Compound, System, Method, Remark, Ionization potential (IP) [eV]
HfSeTe, "sheet, +2.4% biaxial strain in its plane", HSE06, -, 5.3
Sb, free-standing 2D crystal, HSE06@PBE, -, 5.1
BiNbS2Se2, "free-standing 2D crystal, +3% biaxial strain in its plane", HSE06@PBE, doubtful, 5.9
TlBr, "free-standing 2D crystal, +3.2% biaxial strain in its plane", HSE06@PBE, -, 6.3